Computed values

1. NbRu3RhAl3 (space group Amm2): MACE-MPA-0 (machine-learned potential) formation energy -0.72 eV/atom